According to r²SCAN+D4, ordered W0.75Mo0.25S2 in P-6m2 has a ΔE_f of -0.94 eV per atom.

At the DFT (r2SCAN) level, Cu2ZrTe3 in C2/m shows a ΔE_f of -0.61 eV per atom.

At the DFT (r2SCAN) level, 4H-BaRuO3 in P63/mmc shows a ΔE_f of -2.05 eV per atom.

At the DFT (r2SCAN) level, Y8Al7VO24 in P-1 shows a ΔE_f of -3.59 eV per atom.